DFT results

compound & system & theory & remark & result \\
\hline
clean copper (111) surface & reaction HfCpCl3 → HfCl3* + C5H5* (HfCpCl3 = trichloro(cyclopentadienyl)hafnium) at a full inhibitor layer of aniline (bound by aniline → C6H6N* + ½ H2; 5.4 per nm²), simulation cell cross-section 1.48 nm² & r²SCAN+rVV10 & not checked against measurements; a surface atom is drawn up, over an unknown barrier; from a constrained structure, not a true saddle & transition-state energy relative to the separated reactants 3.04 eV; activation barrier relative to the adsorbed state 3.51 eV; E$_{TS}$(inhibited) − E$_{TS}$(uninhibited), each at its best site 3.19 eV \\
amorphous SiO$_2$ surface bearing 4.1 OH groups per nm² & reaction O-H* + RuO4 → O-RuO3(OH)* at a full inhibitor layer of trimethoxy(propyl)silane (bound by Si(nPr)(OMe)3 + H* → SiC5H13O2* + CH4O; 2.8 per nm²), simulation cell cross-section 1.45 nm² & rev-vdW-DF2//r²SCAN+rVV10 & not checked against measurements; an unconfirmed saddle; one patch of a glass that a learned potential made; the slab has a lower form & transition-state energy relative to the separated reactants 1.67 eV; activation barrier relative to the adsorbed state 1.97 eV; E$_{TS}$(inhibited) − E$_{TS}$(uninhibited), each at its best site 0.96 eV \\
clean ruthenium (0001) surface & reaction Ru(EtCp)(dmpd) → C14H19Ru* + H* (by C-H scission; Ru(EtCp)(dmpd) = (2,4-dimethylpentadienyl)(ethylcyclopentadienyl)ruthenium) at a full inhibitor layer of butylphosphonic acid (bound by BuPO3H2 → PC4H10O3* + ½ H2; 5.7 per nm²), simulation cell cross-section 1.57 nm² & rev-vdW-DF2//r²SCAN+rVV10 & not checked against measurements; a surface atom is drawn up, over an unknown barrier; from a constrained structure, not a true saddle; the reference layer relaxed to a lower form & transition-state energy relative to the separated reactants 7.35 eV; activation barrier relative to the adsorbed state 7.89 eV; E$_{TS}$(inhibited) − E$_{TS}$(uninhibited), each at its best site 8.52 eV \\
clean tungsten (110) surface & reaction [C5H7O2]* + MoOCl4 → Cl* + [C5H7O2]MoOCl3* at a full inhibitor layer of acetylacetone (enol) (bound by Hacac → C5H7O2* + ½ H2; 2.7 per nm²), simulation cell cross-section 1.48 nm² & optB88-vdW//r²SCAN+rVV10 & not checked against measurements; other bonds change too; the top may be a constrained point on the way into the layer & transition-state energy relative to the separated reactants -0.94 eV \\
non-crystalline Si$_3$N$_4$ with 4.3 surface NH$_2$ and 4.3 surface NH per square nanometer & reaction N-H* + HfCp2Cl2 → N-Hf(C5H5)2Cl* + HCl (HfCp2Cl2 = dichlorobis(cyclopentadienyl)hafnium) at a full inhibitor layer of acetic acid (bound by AcOH + NH2* → C2H3O2* + NH3; 4.3 per nm²), less one molecule per cell,, simulation cell cross-section 1.16 nm² & rev-vdW-DF2//r²SCAN+rVV10 & not checked against measurements; its edge-sharing tetrahedra may be unusually reactive; one patch of a glass that a learned potential made; the slab has a lower form & transition-state energy relative to the separated reactants 2.15 eV; activation barrier relative to the adsorbed state 3.08 eV; E$_{TS}$(inhibited) − E$_{TS}$(uninhibited), each at its best site 2.10 eV; reaction energy from the separated reactants to the separated products 1.07 eV \\
amorphous HfO$_2$ surface bearing 6.7 OH groups per nm² & reaction O-H* + WCl5 → O-WCl4* + HCl, simulation cell cross-section 1.19 nm² & optB88-vdW//r²SCAN+rVV10 & r2SCAN+rVV10 missed its lab check on barriers; a higher saddle may lie on the way; one patch of a glass that a learned potential made; other bonds change too; the saddle may be that of another motion & transition-state energy relative to the separated reactants -2.02 eV \\
Si(100)-(2×1) with two H per dimer, one on each dimer atom & reaction [C4H9O3P]H* + HfCl4 → [C4H9O3P]HfCl3* + HCl at a full inhibitor layer of butylphosphonic acid (bound by BuPO3H2 + H* → PC4H10O3* + H2; 5.1 per nm²), simulation cell cross-section 1.18 nm² & optB88-vdW//r²SCAN+rVV10 & not checked against measurements; from a constrained structure, not a true saddle; the products lie above the transition state & transition-state energy relative to the separated reactants 1.34 eV \\
amorphous TiO$_2$ surface bearing 4.1 OH groups per nm² & reaction MoCl5 → MoCl4* + Cl* at a full inhibitor layer of 3-hexyne (bound by hexyne + H* → C6H11*; 2.7 per nm²), less one molecule per cell,, simulation cell cross-section 1.46 nm² & HSE06-D3(BJ)//r²SCAN+rVV10 & not checked against measurements; an unconfirmed saddle; one patch of a glass that a learned potential made & transition-state energy relative to the separated reactants -1.35 eV; activation barrier relative to the adsorbed state 0.09 eV; E$_{TS}$(inhibited) − E$_{TS}$(uninhibited), each at its best site 0.22 eV \\
In$_2$O$_3$ glass & reaction In-O + H2O → In-OH + H-O of one molecule with one In-O bond, one site selected for a low-lying transition state and product, d(In–O) = 2.07 Å, ∠In–O–In = 90° and 143° involving this bond, attacked In with 5 O neighbors, leaving O with 3 In & rev-vdW-DF2 on r²SCAN+rVV10 geometries & barely checked against measurements; a learned potential made the glass; other bonds change too; probably about 0.2 eV too low, to judge by coupled cluster on molecules; the search is unsure in glasses with a metal; the attacked bond doesn't fully break; a higher saddle may lie on the way & transition state energy E$_{TS}$ (referenced to the free gas and pristine glass) 0.58 eV \\
porous organosilicate glass (SiCOH) with two methyl groups to three Si (modelled as Si27C18O45H54) & reaction Si-CH3 + H2O → Si-OH + CH4 of one molecule with one Si-CH3 bond, at one 1.84 Å bond picked as typical, with the attacked Si bonded to 3 O and 1 C, and the leaving C to 3 H and 1 Si at angles of 110°, 111° and 111° to the bond & r²SCAN on r²SCAN+rVV10 geometries & barely checked against measurements; the glass is a bond-switching model; probably about 0.2 eV too low, to judge by coupled cluster on molecules & transition state energy E$_{TS}$ (referenced to the free gas and pristine glass) 1.93 eV; barrier to reaction from the molecule's energetically most favourable state beside the bond 2.28 eV \\
bare TiN(100) & reaction [C2H3O2]* + Hf(NMe2)4 → NMe2* + [C2H3O2]Hf(NMe2)3* (Hf(NMe2)4 = tetrakis(dimethylamido)hafnium) at a full inhibitor layer of acetic acid (bound by AcOH → C2H3O2* + ½ H2; 5.6 per nm²), less one molecule per cell,, 1.78 nm² cell & rev-vdW-DF2//r²SCAN+rVV10 & not checked against measurements & transition-state energy relative to the separated reactants 0.23 eV; reaction energy from the separated reactants to the adsorbed products -0.04 eV \\
clean molybdenum (110) surface & reaction [O]* + Mo(CO)6 → [O]Mo(CO)5* + CO at a full inhibitor layer of CF3COOH (bound by CF3COOH → C2OF3* + O* + ½ H2; 3.9 per nm²), simulation cell cross-section 1.54 nm² & optB88-vdW//r²SCAN+rVV10 & not checked against measurements & transition-state energy relative to the separated reactants 1.44 eV; activation barrier relative to the adsorbed state 2.19 eV; reaction energy from the separated reactants to the adsorbed products 0.60 eV; reaction energy from the separated reactants to the separated products 0.74 eV \\
amorphous Al$_2$O$_3$ surface bearing 7.2 OH groups per nm² & reaction [C3H7O]* + MoO2Cl2 → Cl* + [C3H7O]MoO2Cl at a full inhibitor layer of isopropanol (bound by iPrOH + OH* → C3H7O* + H2O; 3.6 per nm²), less one molecule per cell,, simulation cell cross-section 1.11 nm² & optB88-vdW//r²SCAN+rVV10 & not checked against measurements; an unconfirmed saddle; one patch of a glass that a learned potential made; the slab has a lower form & transition-state energy relative to the separated reactants -0.42 eV; activation barrier relative to the adsorbed state 0.83 eV \\
a-SiCN:H with 39 at.% H (modeled as Si$_{36}$N$_{22}$C$_{28}$H$_{54}$) & reaction Si-C + CH3OH → Si-OCH3 + H-C of one molecule with one Si-C bond, a single 1.96 Å bond, picked for its low TS energy, between the attacked Si (bound to 1 N, 3 C) and the leaving C (bound to 1 H, 3 Si, angles to the bond 102°, 111°, 121°) & rev-vdW-DF2 on r²SCAN+rVV10 geometries & barely checked against measurements; the glass is a bond-switching model; probably about 0.2 eV too low, to judge by coupled cluster on molecules & transition state energy E$_{TS}$ (referenced to the free gas and pristine glass) 0.86 eV; barrier to reaction from the molecule's energetically most favourable state beside the bond 1.03 eV \\